First-principles data

With r²SCAN+rVV10, we obtain for Sb-site Y in rhombohedral antimony(III) telluride in R-3m a shortest Y–Te bond length, q = 0 of 3.07 Å and an off-centre displacement of the Y atom at charge 0 of 0.11 Å.